DFT results

RuIrCuAl (P4mm) / GGA-PBEsol / bulk modulus B: 233 GPa